Simulation summary

crystal & space group & system & theory & remark & result \\
\hline
BaHf4S8 & R-3m & Hf_{i}^{0} defect, cell size N_atoms = 26 & v2-sregTM & - & density of states within about 0.4 eV of the Fermi level 0.363 states/eV per atom \\
SrCaAg(110) surface & C2/m & film 16.1 angstroms in thickness & HISS & - & work function 2.6 eV \\
SnI2O6F2 & - & sheet & PBEsol & - & electron affinity 3.9 eV \\
Fe3Ir(100) surface & Pmmn & film 8.0 angstroms in thickness & r2SCAN & doubtful & surface energy 2.1 J/m2 \\
SnGe5 & Pmm2 & v_{Ge}^{0} defect (site 7 of 7), in the tin-rich limit, using a cell of 24 atoms & vdW-DF3-opt1 & doubtful: it includes the strain energy of another functional's geometry & formation energy 1.9 eV \\
Ba2Sr2P2O & I4/mmm & - & optB88-vdW & - & bulk modulus 51 GPa \\
Ga2Se5 & C2/m & sheet, 1 layer & r2SCAN+D4 & - & ionization potential 5.6 eV \\
ScZrTi2P2(100) surface & I4mm & film 5.5 angstroms in thickness & N12 & doubtful: it includes the strain energy of another functional's geometry & surface energy 2.1 J/m2 \\
Ba4Ga6Al8SiGe & I-42m & - & HSE06 & - & calculated band gap 0.0 eV \\
Hf4FeZn3 & P4/mmm & Fe_{Hf}^{0} defect (8-fold site), cell size N_atoms = 32 & PBEsol & - & mean outward shift of the defect site's first shell of neighbours -0.173 Å; largest shift of a host atom 0.204 Å \\
CuF3 & - & 2D sheet & PBEsol & - & electron affinity 8.5 eV \\
PtCu3 & Pm-3m & O_{i}^{0} defect, cell size N_atoms = 32 & PBEsol & - & density of states within about 0.4 eV of the Fermi level 0.444 states/eV per atom \\